compound  space group  method  result  experimental value
CaAu₂Ga  Pnma  DFT-r2SCAN  crystal density 10.29 g/cm³; energy relative to competing phases -8 meV/atom; crystal binding energy relative to isolated atoms 3.62 eV per atom; total density of states (TDOS) at EF 0.27 per eV per atom  -
perovskite ScRhO₃  -  DFT-r2SCAN  crystal density 6.27 g/cm³; energy relative to competing phases 22 meV/atom; crystal binding energy relative to isolated atoms 5.95 eV per atom  -
SrNiTeO₆  P312  r²SCAN+U+rVV10  crystal density 5.23 g/cm³; energy relative to competing phases 12 meV/atom  -
kusachiite (Bi₂CuO₄)  -  DFT-r2SCAN  crystal density 8.58 g/cm³; energy relative to competing phases -25 meV/atom; crystal binding energy relative to isolated atoms 3.99 eV per atom  density = 8.64 g/cm³ (kusachiite, X-ray density)
Rh₇Pt₅  C2/m  DFT-r2SCAN  crystal density 16.26 g/cm³; energy relative to competing phases 38 meV/atom; crystal binding energy relative to isolated atoms 5.51 eV per atom; total density of states (TDOS) at EF 1.60 per eV per atom  -
ZrNb₂Te₆  C2/m  rev-vdW-DF2  crystal density 7.04 g/cm³; energy relative to competing phases 39 meV/atom; total density of states (TDOS) at EF 0.71 per eV per atom  -
Y₂PSe  I4₁/amd  DFT-r2SCAN  crystal density 5.11 g/cm³; energy relative to competing phases 18 meV/atom; crystal binding energy relative to isolated atoms 5.57 eV per atom; total density of states (TDOS) at EF 0.32 per eV per atom  -
Pd2Ga  Pnma  DFT-r2SCAN  crystal density 10.70 g/cm³; energy relative to competing phases -35 meV/atom; crystal binding energy relative to isolated atoms 4.32 eV per atom; total density of states (TDOS) at EF 0.40 per eV per atom  -
RuZn₁₆Sn₁₅Sb₁₆As₁₆  P1  r²SCAN+rVV10  crystal density 5.72 g/cm³; energy relative to competing phases 43 meV/atom; crystal binding energy relative to isolated atoms 2.93 eV per atom  -
Fe₆CoGe  R3m  DFT-r2SCAN  crystal density 8.26 g/cm³; energy relative to competing phases 25 meV/atom; crystal binding energy relative to isolated atoms 4.65 eV per atom; total density of states (TDOS) at EF 0.57 per eV per atom  -
LaThN₂  R3̄m  DFT-r2SCAN  crystal density 9.24 g/cm³; energy relative to competing phases -12 meV/atom; crystal binding energy relative to isolated atoms 6.55 eV per atom; total density of states (TDOS) at EF 0.33 per eV per atom  -
CdNi₈Co₃(PO₄)₈  P1  r²SCAN+U  crystal density 4.38 g/cm³; energy relative to competing phases 7 meV/atom  -